Compound; Space group; Method; Direct absorption edge (α = 1 μm⁻¹) [eV]; Calculated optical absorption onset relative to Eg [eV]; Direct absorption edge (α = 10 μm⁻¹) [eV]; Coefficient of direct absorption for 589 nm light [per μm]; Ideal PCE at 0.5 μm absorber thickness (direct transitions only) [%]
MnH2C6O4S; #15; r2SCAN+rVV10 shifted to the HSE06 gap; 3.87; 0.02; 4.02; 0.00; 0.1
CaAl2SiO6; #5; r2SCAN shifted to the HSE06 gap; 6.82; 0.29; 7.87; 0.00; 0.0